r2SCAN run on Sr2BeO3 (C2/c) finished: bulk modulus B0 = 86 GPa
band alignment in G0W0 (on r2SCAN's bands) run on cadmium dolomite (C2CdMgO6), (10-14) slab finished: G₀W₀ ionisation potential (IP) = 9.05 eV, depth of the G0W0 conduction band minimum below the vacuum level at the most stable surface = 2.02 eV
LDA run on Hf4N4Ta (100) (I4/m, tetragonal) finished: γ_surf = 2.75 J/m²
r2SCAN run on S16Se16VY15 (P1, triclinic) finished: shear modulus G = 25 GPa, Young's modulus E = 65 GPa
HSE06 run on CdCu2GeSeTe3 (Cm, monoclinic) finished: calculated Eg^dir = 0.73 eV, density = 5.85 g/cm³, energy relative to competing phases = 10 meV per atom
r2SCAN run on InRh3Sc2 (P-3m1, trigonal) finished: magnetic moment per atom = 0.00 μB/atom
r2SCAN run on Fe2Co3Ga (P-3m1), (10-12) surface finished: r²SCAN ΔE_ads(H) = -0.73 eV, r²SCAN ΔE_ads(N) = -0.66 eV, E_ads(H) − E_ads(N) (r2SCAN) = -0.067 eV
r2SCAN run on chalcopyrite cadmium germanium diarsenide, elements: As and Ge finished: minimum As/Ge site-exchange energy = 1.31 eV
r2SCAN run on Mn3N8Sr8 (110) (C2/m, monoclinic) finished: γ_surf = 0.76 J/m²
r2SCAN run on GeNiZr (P-62m, hexagonal) finished: bulk modulus B0 = 155 GPa
r2SCAN+rVV10 run on CrB-type PtZr (010) finished: vacuum work function = 3.86 eV
HSE06 run on O72PbSr11V24 (Pm, monoclinic) finished: calculated electronic band gap Eg with SOC included = 3.75 eV